PBEsol ΔSCF on r2SCAN+rVV10 geometries predicts that an O atom (bonded to 2 O) of intact adsorbed O3 on fluorinated m-HfO2(-111) at a coverage of 18.3 F atoms nm⁻² (surface coverage 0.76 nm⁻²) (remark: not checked against measurements; the surface is metastable, as it has a lower form; less sure, as electrons probably drifted into a level that the hole pulls down; functionals disagree widely) has an O 1s BE shift relative to gas-phase O3, O bonded to 2 O of -2.27 eV. HSE06 ΔSCF gives an O atom (bonded to 2 Si at 1.58 to 1.69 Å with an angle of 145°; 2.3 Å from the defect's centre; 0.9 Å into the amorphous SiO2 from the interface at the C face (000-1) of 4H-SiC) at interstitial H (charge -1; 0.2 Å into the amorphous SiO2 from the interface at the C face (000-1) of 4H-SiC) in a stack of nitrided SiO2 on the polar faces of 4H-SiC (remark: atoms' shifts narrowly missed their lab check; one small model of the interface; atoms move off their sites) an O 1s core-level shift with respect to the mean binding energy in the interior of a-SiO2 without the defect of -1.86 eV. r2SCAN ΔSCF on HSE06 geometries gives an O atom (bonded to 3 Hf at 1.98 to 2.16 Å; 1.6 Å from the defect's centre; 0.9 Å into the amorphous HfO2 from the SiO2/HfO2 interface nearest the channel's upper face) at an O vacancy (charge 0; 1.6 Å into the amorphous HfO2 from the SiO2/HfO2 interface nearest the channel's upper face) in a stack of Si(001)/SiO2/HfO2 stack (remark: atoms' shifts narrowly missed their lab check; one small model of the interface; atoms move off their sites; the defect has rebonded away from its first site; without the defect, a final state kept from drawing electrons into an empty level) an O 1s chemical shift relative to the same atom in the absence of the defect of -0.69 eV. PBEsol ΔSCF on r2SCAN geometries predicts that the vacancy–tantalum complex (V_O–Ta_Hf) in HfZrO4 in Pc, #7 (polar orthorhombic phase, Hf and Zr in alternate (001) planes, charge +3, on the O site with 2 Hf at 2.13 to 2.25 Å and 2 Zr at 2.13 to 2.26 Å, atom: O with 1 Ta at 1.90 Å, 1 Hf at 2.28 Å and 1 Zr at 2.28 Å, 1.9 Å from the defect) (remark: such values missed their lab check) has a ΔE_B(O 1s) relative to the same site in the perfect lattice of 0.99 eV and an O 1s BE shift referenced to the mean over O sites in the pristine host of 0.77 eV. HSE06 ΔSCF on r2SCAN geometries gives an O atom (neighbours In at 2.08 Å (which has 5 O), In at 2.12 Å (5 O), In at 2.12 Å (5 O); 2.68 Å from the defect) at an O vacancy (charge +2; the missing O was bonded to 3 In; nearest metals In at 2.4 Å, In at 2.6 Å, In at 2.8 Å, In at 2.8 Å and Ga at 2.9 Å) in non-crystalline In-Ga oxide of metal composition In:Ga = 3:1 (remark: not checked against measurements; a learned potential made the glass; without the cell's charged background, about 0.2 eV higher per unit of positive charge) a ΔBE(O 1s) relative to the O mean in the defect-free film of 0.11 eV. HSE06 ΔSCF gives an O atom (bonded to 3 Hf at 2.05 to 2.43 Å; 4.3 Å into the amorphous HfO2 from the interface) in a stack of amorphous InGaZn4O7 capped with amorphous HfO2 (remark: atoms' shifts narrowly missed their lab check; one small model of the interface) a ΔBE(O 1s) vs. the amorphous HfO2 interior mean of -0.36 eV. PBEsol ΔSCF on HSE06 geometries predicts that an O atom (bonded to 1 H at 1.05 Å, 1 Ga at 1.87 Å and 1 In at 2.14 Å; bonded to the added H; 5.9 Å into the amorphous In3GaZn2O8 from the interface) at interstitial H (charge +1; 6.2 Å into the amorphous In3GaZn2O8 from the interface) in a stack of amorphous In3GaZn2O8 capped with amorphous HfO2 (remark: atoms' shifts narrowly missed their lab check; one small model of the interface) has an O 1s chemical shift relative to the same atom in the absence of the defect of 1.14 eV, an O 1s initial-state shift referenced to the same atom without the defect of 0.60 eV and an O 1s chemical shift due to final-state effects, relative to the same atom in the defect-free system of 0.54 eV. r2SCAN ΔSCF on HSE06 geometries gives an O atom (bonded to 4 In at 2.16 to 2.27 Å; 2.8 Å from the defect's centre; 4.8 Å into the amorphous In2O3 from the interface) at an O vacancy with added 2 F (charge 0; 5.5 Å into the amorphous In2O3 from the interface) in a stack of amorphous In2O3 capped with amorphous HfO2 (remark: atoms' shifts narrowly missed their lab check; one small model of the interface; includes a wider rearrangement of the stack) an O 1s chemical shift relative to the same atom in the absence of the defect of 0.22 eV. r2SCAN ΔSCF predicts that an O atom (neighbours Zn at 2.05 Å (which has 4 O), In at 2.08 Å (5 O), In at 2.13 Å (5 O), Zn at 2.21 Å (4 O); 2.48 Å from the defect) at an O vacancy (charge +2; the missing O was bonded to 2 In and 1 Zn; nearest metals Zn at 2.2 Å, In at 2.3 Å, In at 2.4 Å, Zn at 2.7 Å and In at 3.0 Å) in amorphous oxide with a metal composition of In:Ga:Zn = 3:1:2 (remark: not checked against measurements; a learned potential made the glass; includes a lasting rearrangement of the glass; without the cell's charged background, about 0.2 eV higher per unit of positive charge) has a ΔBE(O 1s) relative to the O mean in the defect-free film of 0.12 eV. PBEsol ΔSCF on r2SCAN+rVV10 geometries gives an O atom (bonded to O, and to Co of the surface; one of 2 alike) of intact adsorbed O3 on bare (0001)-oriented cobalt surface (surface coverage 1.19 nm⁻²) (remark: not checked against measurements; at best metastable, as a reacted form is lower) an O 1s XPS BE shift (ref. O bonded to O in O3 gas, adsorbate-free surface WF added) of -5.86 eV. r2SCAN ΔSCF gives an O atom (neighbours In at 2.12 Å (which has 5 O), In at 2.23 Å (6 O), In at 2.40 Å (6 O), In at 2.43 Å (6 O); 1.73 Å from the defect) at an O vacancy with one H 4.1 Å away (charge +1; as H on metal; the missing O was bonded to 4 In; the metals nearest to the vacant site are In at 2.2 Å, In at 2.3 Å, In at 2.5 Å, In at 2.7 Å and Zn at 2.9 Å) in non-crystalline In-Zn oxide of metal composition In:Zn = 5:1 (remark: not checked against measurements; a learned potential made the glass; without the cell's charged background, about 0.2 eV higher per unit of positive charge) a ΔBE(O 1s) relative to the O mean in the defect-free film of 0.10 eV. HSE06 ΔSCF on r2SCAN geometries predicts that the strontium–aluminum complex (Sr_La–Al_La) in hexagonal La2O3 in P-3m1, #164 (charge -1, atom: O with 1 Al at 1.79 Å, 2 La at 2.49 to 2.50 Å and 1 Sr at 2.79 Å, 1.8 Å from the defect) (remark: such values missed their lab check) has a ΔE_B(O 1s) relative to the same site in the perfect lattice of 0.17 eV and an O 1s BE shift referenced to the mean over O sites in the pristine host of 0.30 eV.